Calculated properties

Within r²SCAN on r²SCAN+rVV10 geometries, a C atom (in C3H9NSi; bonded to 3 H and Si) of the adsorbed product of the step O-SiMe2(NMe2)* + H → O-SiMe(NMe2)* + CH4 (earlier: SiMe2(NMe2)2 binds at O-H and loses NMe2 as HNMe2) on α-cristobalite SiO2(101) surface with 4.9 single silanol groups per nm² (0.61 nm⁻² coverage) (remark: the product may have lower forms) is found to have a ground-state Bader charge of C of -0.79 e, a C Bader charge (core-hole state, incl. hole charge) of -1.43 e and an adsorbate Bader electron gain in the core-hole state (overstates charge transfer) of 0.09.
the gas-phase reaction WCl5(OEt) → WCl5 + OEt was studied in a collision-limit estimate on ωB97M-V//PBE0-D3(BJ) (remark: not checked against measurements; unsure, as CCSD(T) disagrees; spin-orbit coupling is treated only roughly), where its common logarithm of an upper bound on the high-pressure-limit rate constant in s⁻¹ at 200 °C equals -7.3, its common logarithm of an upper bound on the high-pressure-limit rate constant in s⁻¹ at 300 °C equals -2.6 and its common logarithm of an upper bound on the high-pressure-limit rate constant in s⁻¹ at 400 °C equals 0.8.
Within RPBE, 2-atom Bi cluster on the Mo(110) surface (lowest-lying isomer found, unreacted with the support) (remark: the same calculation in r2SCAN+rVV10 missed its lab check) is found to have an Eb/n relative to isolated adatoms (positive = attractive) of -0.07 eV, a detachment energy of one atom to an isolated adatom of -0.14 eV and an average binding energy per atom of the supported cluster, free-atom reference (positive = bound) of 3.68 eV.
The reaction Ru(EtCp)(dmpd) → Ru(dmpd)* + EtCp* (Ru(EtCp)(dmpd) = (2,4-dimethylpentadienyl)(ethylcyclopentadienyl)ruthenium) on Cu (111), bare (in-plane cell area 0.88 nm²) was studied in r²SCAN+rVV10 (remark: this method missed its lab check on barriers; crowded by its periodic images; the saddle covers only part of the step), where its activation energy from the adsorbed state equals 1.18 eV and its apparent activation energy relative to the separated reactants equals 0.02 eV.
Within r²SCAN+rVV10, a free-standing HfO2 slab (parent phase: tetragonal P42/nmc, orientation: (101), cation layers: 5) (top and bottom surfaces each with 2 H2O added per 45 Å², Miller indices of the 3.6 × 3.6 × 5.2 Å cell) (remark: not checked against measurements; it may have no barrier to the lower form; only metastable) is found to have a mean Bader charge of the cations in cation layer 1, counted inward from the surface and averaged over the two faces of 2.66 e, a mean Bader charge of the cations in cation layer 2, counted inward from the surface and averaged over the two faces of 2.67 e and a mean Bader charge of the cations in cation layer 3, counted inward from the surface and averaged over the two faces of 2.67 e.
Within rev-vdW-DF2//r²SCAN+rVV10, the etch step PF3(g) → F (on 2 Mg) + PF2 (on 2 Mg and 1 O) (PF3 breaking its P-F bond) on MgO(100) (clean surface) (A_cell = 1.41 nm²) (remark: not checked against measurements; the path starts from an adduct; the product is barely a minimum; the saddle covers only a later part of the step; the saddle covers only part of the step; the saddle may be that of another motion) is found to have a reverse activation barrier of 0.00 eV.
Within r²SCAN + T-matrix and Boltzmann transport, rhodium on a lattice site in diamond-cubic germanium (1×10²⁰ cm⁻³ of defects in the -1 charge state, neglecting phonon-carrier scattering) (remark: this method missed its lab check on dopants that give free carriers; rough, as its electronic state depends on the k-points) is found to have an average inverse relaxation time for phonon-defect scattering at 0.5 THz (force-constant change ΔK only) of 1.1 ns⁻¹, an average inverse relaxation time for phonon-defect scattering at 1 THz (force-constant change ΔK only) of 270 ns⁻¹, an average inverse relaxation time for phonon-defect scattering at 1.5 THz (force-constant change ΔK only) of 57 ns⁻¹, an average inverse relaxation time for phonon-defect scattering at 2 THz (force-constant change ΔK only) of 49 ns⁻¹, an average inverse relaxation time for phonon-defect scattering at 3 THz (force-constant change ΔK only) of 62 ns⁻¹ and an average inverse relaxation time for phonon-defect scattering at 4 THz (force-constant change ΔK only) of 14 ns⁻¹.
Within r²SCAN+rVV10, a shorted capacitor of polar (Pca21) ZrO2 (001) between Ti-ended TiN(111) electrodes (8 cation planes thick, rock-salt TiN strained to fit the film, abrupt single-domain model, polarization counted from cubic fluorite, at the interface that the polarization points toward) (remark: not checked against measurements; the film reconstructed here) is found to have a height of the first electrode layer above the film's outermost cations of 2.60 angstrom, a Δz_buckling (first electrode layer) of 0.28 angstrom, a net Bader charge on the half of the electrode adjacent to the interface of 5.74 e/nm², a mean Bader charge q_Bader of the film's outermost O of -1.42 e and a Δz_max of the film's O beyond its outermost cations of 1.52 angstrom.
Within HISS, Re on Si's site in beta-Si3N4 (space group P63/m) (net spin 0 μB at charge -1 and 1 μB at charge -2, in a metastable form at charge -2) (remark: one charge is never the lowest (negative U); such values missed their lab check) is found to have a PL band width W(0 K) for hole capture by the -2 state of 0.52 eV.
HNMe2 adsorbed on Si(110), with one H on each top Si atom (adsorbed as the whole molecule, 0.80 per square nanometre) was studied in HSE06-D3//r²SCAN+rVV10 (remark: not checked against measurements), where its E_ads (negative for stable adsorption) equals -0.34 eV.
heavily doped InP (F-43m) with 3.7% substitution of In by Si ([Si] = 7.3×10²⁰ cm⁻³) (periodic dopant array, charge state q = 0, cell fixed to the undoped r2SCAN+rVV10 lattice, no SOC) was studied in LAK on r²SCAN geometries (remark: not checked against measurements), where its calculated undoped band-gap energy Eg0 equals 1.599 eV.
Within LAK on r²SCAN+rVV10 geometries, 2H-phase MoS2 (P63/mmc) with 4.17% V-for-Mo substitution (dopant concentration 7.7×10²⁰ cm⁻³) (bulk layered material, ordered neutral dopants, lattice constants fixed at pristine r2SCAN+rVV10 values, SOC neglected) (remark: the same calculation in HSE06 missed its lab check) is found to have a calculated bandgap shift of the undoped host with the same number of holes and a uniform compensating background of 0.005 eV, a m*h,opt of the undoped host at matched carrier density with jellium compensation of 0.855 m₀ and an unscreened plasma energy of the undoped host at the same hole concentration with a jellium background of 1.11 eV.
CpH adsorbed on Si-terminated hexagonal MoSi2(10-11) was studied in detailed balance with unit sticking on r²SCAN+rVV10//rev-vdW-DF2 (remark: the same calculation in rev-vdW-DF2 missed its lab check on binding energies), where its log10 of the desorption rate constant in s⁻¹ at 200 °C equals 2.2, its log10 of the desorption rate constant in s⁻¹ at 300 °C equals 4.9 and its log10 of the desorption rate constant in s⁻¹ at 400 °C equals 6.7.
Within rev-vdW-DF2, CCHCHCHCCHO(ads) → CCHCHCHC(ads) + HCO(ads) on Ir(211) is found to have a r‡(C–C), breaking bond of 1.82 angstrom, a magnitude of the TS imaginary frequency with the slab atoms held fixed of 352 cm⁻¹, a net Bader charge of the adsorbate at the transition state of -0.73 e and a ΔZPE‡ (forward) of -0.02 eV.
An In atom (bonded to 5 O; to 6 O without the defect; 3.07 Å from the defect) at an O vacancy (charge 0; the missing O was bonded to 2 In and 1 Ga; nearest metals In at 1.5 Å, Ga at 1.9 Å, Zn at 3.0 Å, In at 3.1 Å and Ga at 3.4 Å) in low-density non-crystalline InGaZnO4 (mass density 4.75 g/cm³) was studied in r2SCAN (remark: not checked against measurements; a learned potential made the glass; includes a lasting rearrangement of the glass; with the core hole its sign may differ), where its initial-state chemical shift of the In 1s binding energy from its mean in the defect-free film equals -0.16 eV and its change in the atom's initial-state In 1s binding energy on introducing the defect equals 0.01 eV.
a Si dangling bond bonded to three C atoms near the interface between nitrided SiO2 and the polar faces of 4H-SiC (0.7 Å into the 4H-SiC from interface 1, the Si face, (0001), of 4H-SiC against nitrided SiO2, total charge 0, reaction: Si• + HF → Si-F + H) was studied in RPBE (remark: one path at one site in one model; the reactants have a lower arrangement; not checked against measurements), where its initial-state energy on the reaction path, measured from the bare neutral dangling bond and isolated HF equals 0.53 eV.
Ni on C's site in 3C-SiC (space group F-43m) (charge +2, Ni relaxed off the site, like an interstitial beside a vacancy, no free-carrier scattering, 1e20 defects/cm³) was studied in r²SCAN + T-matrix and Boltzmann transport (remark: this method missed its lab check on dopants that give free carriers), where its ⟨τph-def⁻¹⟩ at 2 THz (mass difference only) equals 0.20 ns⁻¹, its ⟨τph-def⁻¹⟩ at 3 THz (mass difference only) equals 1.2 ns⁻¹, its ⟨τph-def⁻¹⟩ at 4 THz (mass difference only) equals 5.4 ns⁻¹, its ⟨τph-def⁻¹⟩ at 6 THz (mass difference only) equals 75 ns⁻¹, its ⟨τph-def⁻¹⟩ at 8 THz (mass difference only) equals 130 ns⁻¹ and its ⟨τph-def⁻¹⟩ at 12 THz (mass difference only) equals 49 ns⁻¹.
F on O's site in Pb2ZrTiO6 (space group R3m) (on the 9b site with 1 Ti + 1 Zr neighbours at a mean 2.05 Å) was studied in r²SCAN with HSE06 band edges + a polaron self-interaction correction (remark: this method missed its lab check on levels), where its E_ZPL (hole capture, initial charge 0) equals 3.25 eV, its lattice reorganization energy λ (h⁺ capture, initial q = 0) equals 0.80 eV, its average phonon energy for hole capture in charge state 0 equals 80 meV, its classical barrier for nonradiative hole capture in charge state 0 equals 1.88 eV and its PL band width W(300 K) for hole capture by the 0 state equals 0.62 eV.
CNH on Al/Ni-terminated NiAl(110) was studied in optB88-vdW//rev-vdW-DF2 (remark: the same calculation in rev-vdW-DF2 missed its lab check), where its formation energy taking CH4(g), NH3(g) and H2(g) as reference states equals 2.00 eV.
Within PBEsol, h-BN-like Al0.75Sc0.25N with 2.08% Y substitution on the cation sublattice, layers constrained to be planar (cell and ions relaxed to zero stress, single Al35Sc12YN48 SQS cell) (remark: not checked against measurements) is found to have an a-axis lattice constant of 3.417 angstrom and a c lattice parameter of 4.258 angstrom.
Within r²SCAN+rVV10, Sc-doped monoclinic Hf0.5Zr0.5O2 (P21/c) with Sc on 12.5% of cation sites and charge-compensating vacancies on 3.12% of O sites (-2% biaxial strain relative to the polar phase's (001) plane, lowest-energy orientation for this phase, one Hf14Zr14Sc4O62 SQS cell) (remark: not checked against measurements) is found to have a smallest pseudocubic lattice constant of 4.943 angstrom, an intermediate pseudocubic lattice parameter of 5.111 angstrom and a longest pseudocubic axis of 5.362 angstrom.
An O atom (in C5CrO5; bonded to C, and to Ru of the surface; one of 2 alike) of reacted Cr(CO)6 (split into C5CrO5 (on Al and Ru) and CO (on Al and Ru)) on bare, unpassivated (110) RuAl (1.00 nm⁻² coverage) was studied in RPBE ΔSCF on r²SCAN+rVV10 geometries (remark: not checked against measurements; other products may be lower), where its O 1s core-electron binding energy shift (ΔCEBE) relative to O bound to C in an isolated Cr(CO)6 molecule once the adsorbate-free substrate's work function is added equals -4.31 eV.
the bond scission of adsorbed CH3I that gives CH3* and I* on cobalt (0001) was studied in optB88-vdW//rev-vdW-DF2 (remark: the same calculation in rev-vdW-DF2 missed its lab check), where its activation energy from the adsorbed reactant equals 0.37 eV and its ETS relative to the gas-phase reactant equals -0.56 eV.
Within ωB97X-D3(BJ), gaseous RuO3F2⁺ (doublet, rearranged, cation of: difluorotrioxoruthenium) is found to have a max. Hirshfeld spin on any one O atom of 0.58 and a Hirshfeld Nα − Nβ for each F atom of -0.01.
Within TASK, Rh2Si2Y (space group I4/mmm) (remark: not checked against measurements) is found to have a product of bulk resistivity and electron mean free path for current along a, with constant mean free path of 18.1 ×10⁻¹⁶ Ω m², a c-axis ρ₀λ figure of merit in the constant-mean-free-path approximation of 11.4 ×10⁻¹⁶ Ω m² and a direction-averaged ρ₀λ product (constant mean free path approximation) of 15.1 ×10⁻¹⁶ Ω m².
6-atom Rh cluster on the Ru(0001) surface (lowest-energy 3D or upright configuration) was studied in r²SCAN+rVV10, where its shortest Rh-Rh internuclear distance in the cluster equals 2.42 angstrom, its shortest distance to a surface Ru atom equals 2.48 angstrom, its net Bader charge of the cluster equals -0.57 e, its cluster net spin magnetic moment from Hirshfeld analysis equals 1.1 Bohr magnetons and its binding energy of the cluster to the surface, relative to the free cluster in the same frozen geometry (positive if bound) equals 16.07 eV.
SiGe (F-43m) with In on 3.12% of the Si sites (7.3×10²⁰ cm⁻³) (ordered alloy, periodic array of neutral dopants, at the undoped r2SCAN lattice, no spin-orbit coupling) was studied in r2SCAN (remark: the same calculation in HSE06 missed its lab check), where its optical (conductivity) effective mass of holes equals 0.326 m₀ and its bare free-carrier plasmon energy equals 1.76 eV.
Within r²SCAN+rVV10, cobalt atom replacing tungsten in a free-standing 2H-WS2 monolayer (remark: a lower bound, as the guest's own compounds aren't counted; not checked against measurements) is found to have a neutral defect formation energy under W-rich conditions, with μ_Co referenced to hcp Co of 3.90 eV and a neutral defect formation energy under S-rich conditions, with μ_Co referenced to hcp Co of 1.35 eV.
Within scalar-relativistic PBE0, an isolated pair of neutral Ni and Xe atoms (lowest electronic state found, head-on collision, by centre-of-mass energy) (remark: not checked against measurements) is found to have a closest-approach distance at 1000 eV of 0.633 angstrom and a closest-approach distance at 3000 eV of 0.4543 angstrom.
Mg-doped monoclinic Hf0.5Zr0.5O2 (P21/c) with Mg on 3.12% of cation sites and charge-compensating vacancies on 1.56% of O sites (+1% biaxial strain relative to the polar phase's (111) plane, lowest-energy orientation for this phase, one Zr16Hf15MgO63 SQS cell) was studied in PBEsol (remark: not checked against measurements), where its smallest pseudocubic lattice constant equals 4.929 angstrom, its intermediate pseudocubic lattice parameter equals 5.076 angstrom and its longest pseudocubic axis equals 5.293 angstrom.
Within LDA, wurtzite-type ZnO with magnesium substituted on 66.7% of the cation sites ((0001) thin film under +1% biaxial strain, one quasirandom Mg32Zn16O48 supercell) (remark: not checked against measurements) is found to have a √(C33^D/ρ) of 6.98 km/s.
Within ωB97M-V/SMD//B3LYP-D4, the aqueous cleavage of the Si-Si bond of SiH2(OH)-SiH2PH2 (a cluster model of phosphorus-doped silicon) by HF (1 M etchant, 3 more waters treated explicitly, associative channel) (remark: this method missed its lab check) is found to have a ΔG‡ at 25 °C (maximum rise in G from the reactants or any prior minimum) of 83.1 kJ/mol, a log10 of the Eyring rate constant per bond (s⁻¹) at 25 °C and 1 M etchant of -1.8 and a log10 k_Eyring (second order, per bond, k in L mol⁻¹ s⁻¹, dilute limit, 25 °C) of -1.8.